First-principles data

At the r2SCAN meta-GGA level, GeRu2Y2 (C2/c, no. 15) shows a ρλ along the worst axis of 93.0 ×10⁻¹⁶ Ω m². According to r2SCAN meta-GGA, Ni4Si2Zr3 (P-62m, no. 189) has a ρλ along the worst axis of 28.6 ×10⁻¹⁶ Ω m². According to r²SCAN+U, 6H-BaCrO3 has a ρλ along the worst axis of 212 ×10⁻¹⁶ Ω m² and a spin polarization P of the electric current of 100 %. At the r2SCAN meta-GGA level, BCuInRh2 (P4/mmm, no. 123) shows a ρλ along the worst axis of 21.5 ×10⁻¹⁶ Ω m². At the r2SCAN meta-GGA level, Eu2Ni12P7 (P-6, no. 174) shows a ρλ along the worst axis of 35.7 ×10⁻¹⁶ Ω m² and a spin polarization P of the electric current of 0.0 %. At the r2SCAN meta-GGA level, Fe6HfP4 (P-6m2, no. 187) shows a ρλ along the worst axis of 105 ×10⁻¹⁶ Ω m². According to r2SCAN meta-GGA, AgCuOS (P2_1/m, no. 11) has a ρλ along the worst axis of 27.3 ×10⁻¹⁶ Ω m². According to r2SCAN meta-GGA, IrSr3Zn (Pmmn, no. 59) has a ρλ along the worst axis of 34.2 ×10⁻¹⁶ Ω m². According to r2SCAN meta-GGA, MoNbPtRh (Pmmm, no. 47) has a ρλ along the worst axis of 9.25 ×10⁻¹⁶ Ω m². According to r2SCAN meta-GGA, Sc6Rh5Zn (Immm) has a ρλ along the worst axis of 18.3 ×10⁻¹⁶ Ω m². According to r2SCAN meta-GGA, MnNb3Ru4 (Pmmm, no. 47) has a ρλ along the worst axis of 63.9 ×10⁻¹⁶ Ω m² and a spin polarization P of the electric current of 4 %. At the r2SCAN meta-GGA level, Ta3W (Cmcm) shows a ρλ along the worst axis of 8.39 ×10⁻¹⁶ Ω m².